Computed values

| Crystal | System | Functional | Remark | Result |
|---|---|---|---|---|
| pristine ruthenium (0001) substrate | surface Ru atom (bonded to 9 Ru, and to I and Hf of the adsorbate; 0.1 Å above the adsorbate-free surface's top heavy atom; one of 2 alike) beside intact adsorbed HfI4, adsorbed at a surface density of 0.99 × 10¹⁴ per cm² | RPBE ΔSCF on r2SCAN+rVV10 geometries | its lab check passed, but had no case like this; partly dissociated, with a bond stretched by over 18% | ruthenium 3d5/2 electron binding energy below the Fermi level after calibration against a single experimental peak 279.65 eV; Ru 3d5/2 binding energy shift relative to the substrate peak -0.35 eV |
| bare, unpassivated (110) RuAl | surface Ru atom (bonded to 6 Al and 4 Ru, and to Cl of the adsorbate; 0.2 Å above the adsorbate-free surface's top heavy atom; one of 4 alike) beside intact adsorbed MoCl5, adsorbed at a surface density of 1.00 × 10¹⁴ per cm² | r2SCAN ΔSCF on r2SCAN+rVV10 geometries | its lab check passed, but had no case like this; its calibration, in a metal, may not carry over; at best metastable, as a reacted form is lower | ruthenium 3d5/2 electron binding energy below the Fermi level after calibration against a single experimental peak 278.97 eV |